DFT results

compound, symmetry, theory, remark, onset of direct absorption at 1 per μm [eV], calculated onset above band gap [eV], onset of direct absorption at 10 per μm [eV], direct absorption at 589 nm [per μm], efficiency of an ideal solar cell 0.5 μm thick by direct absorption [%]
Sr3(BH4)3(BO3), Cmc2_1, r2SCAN shifted to the HSE06 gap, -, 7.01, 0.96, 7.72, 0.00, 0.0
BaFe2F8, C2, r2SCAN+U shifted to the HSE06 gap, -, 5.24, 0.01, 5.33, 0.00, 0.0
CsCaErCl6, P312, r2SCAN+rVV10 shifted to the HSE06 gap, 4f levels left out, 7.17, 0.06, 7.28, 0.00, 0.0
rhombohedral LaOF, R-3m, r2SCAN shifted to the HSE06 gap, -, 5.90, 0.05, 6.87, 0.00, 0.0
K2SiTe3O12, R-3m, r2SCAN shifted to the HSE06 gap, -, 3.88, 1.01, 4.70, 0.00, 0.2
Er(SeO3)F, P21/c, r2SCAN shifted to the HSE06 gap, 4f levels left out, 6.03, 0.17, 6.10, 0.00, 0.0
C24H48N2O2, P-1, r2SCAN+rVV10 shifted to the HSE06 gap, -, 6.08, 0.09, 8.60, 0.00, 0.0
LaBiO3, Pnma, r2SCAN shifted to the HSE06 gap with spin–orbit coupling, -, 3.84, 0.35, 4.03, 0.00, 0.4
Cs2MgH4, I4/mmm, r2SCAN shifted to the HSE06 gap, -, 4.26, 0.27, 4.83, 0.00, 0.0
C22H24Cl4Cu2N6S2, P-1, r2SCAN+rVV10 shifted to the HSE06 gap, -, 3.28, 0.00, 4.94, 0.00, 1.3
Ni(NO3)2·4H2O, P-1, r2SCAN+U+rVV10 shifted to the HSE06 gap, -, 5.64, 0.46, 6.31, 0.00, 0.0
BiSnF7, P2_1/c, r2SCAN shifted to the HSE06 gap with spin–orbit coupling, -, 5.12, 0.09, 5.52, 0.00, 0.0
AuSc3O6, P-1, r2SCAN shifted to the HSE06 gap, -, 3.66, 0.17, 4.25, 0.00, 0.6
laurionite-type lead hydroxyiodide, -, r2SCAN shifted to the HSE06 gap, -, 3.85, 0.16, 4.01, 0.00, 0.2
Rb5SbO4F2, Amm2, r2SCAN shifted to the HSE06 gap, -, 5.00, 0.38, 5.40, 0.00, 0.0
Na2TlPuF6, R3, r2SCAN shifted to the HSE06 gap, -, 4.37, 0.57, 6.97, 0.00, 0.1
Sr2VF6, P21/c, r2SCAN+U shifted to the HSE06 gap, -, 5.16, 1.35, 9.67, 0.00, 0.0
CaPbSiO5, C2/c, r2SCAN shifted to the HSE06 gap, -, 3.94, 0.61, 4.50, 0.00, 0.1
CsIn2NpBr6, R3, r2SCAN+rVV10 shifted to the HSE06 gap, -, 3.88, 0.40, 4.66, 0.00, 0.2
LiGaBr3, P21/m, r2SCAN+rVV10 shifted to the HSE06 gap, -, 4.22, 0.02, 4.34, 0.00, 0.0
K4OsO6, R-3c, r2SCAN shifted to the HSE06 gap, -, 2.85, 0.07, 3.37, 0.00, 6.0
selenium tetrafluoride, P2_12_12_1, r2SCAN+rVV10 shifted to the HSE06 gap, -, 6.43, 0.32, 6.52, 0.00, 0.0
CsPb2GaF8, P-1, r2SCAN shifted to the HSE06 gap, -, 5.97, 0.26, 6.44, 0.00, 0.0
aluminum phosphate tridymite, P6_3mc, r2SCAN shifted to the HSE06 gap, -, 8.98, 1.86, 9.56, 0.00, 0.0
CsPb(CO3)F, P-6m2, r2SCAN shifted to the HSE06 gap, -, 5.02, 0.32, 5.16, 0.00, 0.0
Cs3AgCd2Br8, P-3m1, r2SCAN+rVV10 shifted to the HSE06 gap, -, 3.80, 0.53, 4.47, 0.00, 0.7
Li2Pb9(P4O13)2(P2O7)2, P-1, r2SCAN shifted to the HSE06 gap with spin–orbit coupling, -, 4.98, 0.09, 5.42, 0.00, 0.0
Cs2NaZrOF5, I4mm, r2SCAN shifted to the HSE06 gap, -, 6.74, 0.02, 7.60, 0.00, 0.0
rhombohedral Ba2BiTaO6, -, r2SCAN shifted to the HSE06 gap with spin–orbit coupling, -, 3.06, 0.03, 3.60, 0.00, 3.7
KYSe2, R-3m, r2SCAN+rVV10 shifted to the HSE06 gap, -, 3.67, 0.90, 3.73, 0.00, 0.5
LiScOS, P2_1/c, r2SCAN shifted to the HSE06 gap, -, 4.20, 0.25, 4.56, 0.00, 0.0
Rb2MgNpS4, P2/m, r2SCAN+rVV10 shifted to the HSE06 gap, -, 3.00, 0.26, 3.65, 0.00, 3.8